Crystal, Symmetry, Case, Functional, Remark, Result
conversion of adsorbed Ir(CH3)(CO)3 and adsorbed hydrogen into adsorbed Ir(CO)3 and adsorbed CH4 on Al/Ir-terminated IrAl(110), -, -, rev-vdW-DF2, this method puts whole depositions too far uphill, energy of reaction with all species adsorbed separately -0.09 eV
amorphous InGaZnO4, -, "In atom (with a share of the trapped electrons; neighbours O at 2.24, 2.32, 2.33 and 2.45 Å; nearest metal Ga at 3.06 Å; 3.96 Å from the defect) at an O vacancy holding one H (charge -1; as H on metal; the missing O was bonded to 2 In and 1 Ga; nearest metals Ga at 2.1 Å, Ga at 2.3 Å, In at 2.6 Å, In at 2.8 Å and In at 3.5 Å)", r²SCAN, "such values missed their lab check, which had only other elements; a learned potential made the glass; it may ionize in a larger cell; metals trap two of the electrons, and in HSE06 such forms are almost never as stable as charge +1", nuclear quadrupole interaction constant C_Q(¹¹⁵In) -160 MHz; η (EFG) 0.29
monoclinic ZrO2, P21/c, "C on O's site next to Ta on Zr's site, charge -1, at a 4-fold site of O, C1 symmetry, local vibrational mode: the only one, mainly a stretch of Ta-C", r²SCAN, "its lab check passed, but had no case like this", harmonic vibrational frequency 886 1/cm; harmonic wavenumber ν̃ with the defect's carbon-12 atom replaced by carbon-13 858 1/cm
alpha-quartz SiO2, P3221, "Cu on Si's site, charge -1, spin 1, about C2 symmetry, nucleus: Si with 4 O at 1.60 to 1.62 Å, 5.91 Å from the atom with the most spin, mean of 2 alike", DD-PBE0 on HSE06 geometries, the isotropic part lacks core polarization, isotropic hyperfine interaction with the ²⁹Si nucleus -0.51 MHz; ²⁹Si dipolar hyperfine coupling T (A∥ = a_iso + 2T) -0.13 MHz
wet-etch step in which H3PO4 in water breaks the Si-O bond of the SiO2 cluster model Si(OH)3-OSiH3, -, "extra explicit waters: 3, etchant: 1 M, mechanism: associative", PBE0-D3(BJ)/SMD//B3LYP-D4, this method missed its lab check; the change with temperature is unreliable, log10 of the per-bond transition state theory rate in s⁻¹ at 80 °C in 1 M etchant 1.0; log10 of the per-bond transition state theory rate in s⁻¹ at 160 °C in 1 M etchant 1.1
cleavage of the B–O bond in the borosilicate glass model cluster BF2-OSi(OH)3 by aqueous HF, -, "extra explicit waters: 3, etchant: 1 M, mechanism: associative", LC-ωPBE-D3(BJ)/SMD//B3LYP-D4, "this method missed its lab check; the change with temperature is unreliable; rough, as its top isn't a saddle", log10 of the per-bond transition state theory rate in s⁻¹ at 80 °C in 1 M etchant -0.7
amorphous ternary oxide containing indium and zinc in a mole ratio of 1 to 3, -, "Zn atom (bonded to 5 O at 1.95 to 2.43 Å), undefected host, quenched structure no. 2", LAK on r2SCAN geometries, such values missed their lab check; a learned potential made the glass, ⁶⁷Zn NQCC (C_Q) 27.9 MHz
the sublimation Zn2(C8H18NO)2(Et)2(s) → Zn2(C8H18NO)2(Et)2(g) (C8H18NO has SMILES CC(CN(C)C)C(C)(C)[O-]), -, "molecular crystal, space group P21/c, 2 formula units per primitive cell", r2SCAN-D4//rev-vdW-DF2, the same calculation in rev-vdW-DF2 missed its lab check on differences between like compounds, electronic energy change on sublimation (no vibrational terms) 122.1 kJ/mol; sublimation enthalpy ΔH_sub at 298 K 118.8 kJ/mol; D4 dispersion contribution to the static sublimation energy 86.4 kJ/mol
an adatom of Au on free-standing monolayer GeSe (puckered), -, -, HSE, not checked against measurements, "E_f(q = 0), μ_Au = μ(fcc Au) 1.56 eV"
H_O (one H on an O site) in amorphous In-Ga-Zn oxide with In:Ga:Zn = 2:1:3, -, -, HSE, a learned potential made the glass; not checked against measurements, "standard deviation over sites of the reaction energy per H for filling the vacancy from H2 gas, charge state 0 empty and +1 filled, Fermi level at the CBM 0.46 eV; standard deviation over sites of the reaction energy per H for filling the vacancy from H2 gas, charge state +2 empty and +1 filled, Fermi level at the CBM 0.44 eV"
"Bi interstitial in hydrogenated amorphous silicon carbonitride (a-SiCN:H, 39 at.% H)", -, "q = +1, midgap Fermi level, mean over the most stable site in each supercell", r2SCAN+rVV10 on r2SCAN geometries, not checked against measurements; the glass is a bond-switching model; the glass settled further in some cells, solution energy relative to bulk Bi 2.50 eV; solution energy referenced to the isolated Bi atom -0.05 eV
beta-trisilicon tetranitride, No. 176, "Al_Si–C_Si, charge 0, spin 1/2, about C1 symmetry, nucleus: Si with 4 N at 1.72 to 1.74 Å, 1.72 Å from the atom with the most spin, the lower in isotropic coupling's size of 2 such", r2SCAN on HSE06 geometries, -, local spin population from Voronoi analysis 0.008 electrons